- Al(C2H5)2Cl* on Al/Cu-terminated θ-CuAl2(101): optB88-vdW//rev-vdW-DF2 (remark: the same calculation in rev-vdW-DF2 missed its lab check) adsorption energy, with more negative values meaning stronger binding -1.53 eV, formation energy referenced to solid Al and gas-phase CH4, HCl and H2 -0.03 eV
- GeSe (amorphous), reaction Ge-Ge + H2 → Ge-H + H-Ge of one molecule with one Ge-Ge bond, breaking one 2.65 Å bond picked to give a low-energy transition state, where the target Ge bonds to 2 Se and 2 Ge and the outgoing Ge to 2 Se and 2 Ge, making angles of 92°, 114° and 116° with the bond being broken: r²SCAN+rVV10 (remark: not checked against measurements; a learned potential made the glass) E(pre-reaction complex) − E(empty glass) − E(free molecule) 0.23 eV
- H at the Σ3 (111)[1-10] symmetric tilt grain boundary in bcc Ta, one solute atom per 0.76 nm²: RPBE (remark: the same calculation in r2SCAN missed its lab check) lowest segregation energy, referenced to an interstitial site in bulk Ta (negative values favour segregation) -0.06 eV
- fluorinated α-Al2O3 (0001) surface with an F coverage of 15.3 nm⁻², ligand transfer F* + TaCl5 → Cl* + TaFCl4, which hands Cl to a top Al atom (originally bonded to 3 O and 3 F), lateral cell area of 1.37 nm²: ωB97M-V//r²SCAN+rVV10 (remark: not checked against measurements; a surface atom is also pulled from its site) ΔE from separated reactants to adsorbed products, prior to desorption 1.62 eV